{"formula": "monoclinic W3MoS7Te", "sg": "Cm", "case": "2D form, layer number N = 1", "xc": "PBE0@PBE", "remark": "doubtful", "ionization potential [eV]": 5.91}
{"formula": "4H-ZnSe(10-10) slab", "case": "slab thickness = 10.4 Å", "xc": "DFT-PBEsol", "ionization potential [eV]": 5.56, "experiment": "ZnSe (phase not stated): ionisation energy = 6.82 eV (photothreshold)"}
{"formula": "rhombohedral NaSbTe2(11-20) slab", "sg": "R-3m", "case": "slab thickness = 8.7 Å", "xc": "DFT (LDA)", "ionization potential [eV]": 4.80}
{"formula": "RbLaO2", "sg": "R-3m", "case": "(11-20) surface, 7.5 Å film", "xc": "DFT-PBE", "ionization potential [eV]": 3.21}